Simulation summary

Formula & Symmetry & System & Functional & Largest lasting moment of a d shell in the paramagnet [μB] & Largest instantaneous moment of a d shell [μB] \\
\hline
K2H6CoP2O8 & No. 12 & neutral H vacancy (V(H)) (next to 1 P), periodic cell with 38 atoms & PBEsol+DMFT & 2.864 & 2.888 \\